Calculated properties

Formula  Symmetry  System  Functional  Remark  Length of the most stretched Ir–Ir bond at 14% biaxial strain [Å]
Ir  Fm-3m  in biaxial tension in (100), equal strains in the plane, free along its normal  r²SCAN  past the first instability in r2SCAN  3.098